Compound, Space group, Method, Remark, ΔE_mix vs. R3̄m YbOCl and R3̄m LuOCl [meV/atom]
YbLu₃O₄Cl₄, No. 6, r²SCAN-L, doubtful: it includes the strain energy of another functional's geometry, -0.112
Yb₃LuO₄Cl₄, No. 6, B3LYP, doubtful: it includes the strain energy of another functional's geometry, -0.003